Simulation summary

compound, space group, system, functional, remark, result
Si2N2O, Cmc21, "vacancy of O next to a vacancy of Si, charge -1, spin 1/2, about C1 symmetry", DD-PBE0 on HSE06 geometries, -, spin population summed over all N atoms 0.97 electrons; spin population summed over all O atoms 0.00 electrons; spin population summed over all Si atoms 0.03 electrons
bare (0001) face of ruthenium, -, "reaction HfCl4 → HfCl3* + Cl* at a full inhibitor layer of benzotriazole (bound by benzotriazole → C6H5N3*; 1.9 per nm²), lateral cell area 1.57 nm², under 10 Pa of gas", transition-state theory on r2SCAN+rVV10, not checked against measurements; with estimated vibrations, "Arrhenius activation energy of the reaction from the adsorbed state at 250 °C 0.33 eV; log10 A (s⁻¹), reaction from the adsorbed state, 250 °C 13.1; common logarithm of the forward reaction rate coefficient (per second, from the adsorbed state) at 250 °C 10.0; log10 of the rate constant of the reverse reaction in s⁻¹ at 250 °C 11.5; log10 of the forward rate per site in s⁻¹ at 250 °C, ignoring the reverse reaction 4.1"
α-cristobalite SiO2(101) surface with 4.9 single silanols/nm², -, "etch step (*O)3Sn(OH) + HCl(g) → (*O)3SnCl + H2O(g) (HCl replacing OH; Sn in place of the reacting Si atom), A_cell = 1.63 nm²", HSE06-D3(BJ)//r2SCAN+rVV10, r2SCAN+rVV10 missed its lab check on barriers; a higher saddle may lie on the way; the saddle covers only a later part of the step, "reaction barrier relative to the initial structure of the pathway 0.19 eV; barrier height relative to the separated reactants -0.96 eV; effective barrier (largest energy rise from an earlier to a later state along the pathway, including desorption) 0.59 eV"
electron-induced heterolytic cleavage CuCl(OH2) → Cu(OH2)⁺ + Cl⁻ in the gas phase, -, -, ωB97M-V//ωB97X-D3(BJ), not checked against measurements, thermochemical threshold at 0 K 7.29 eV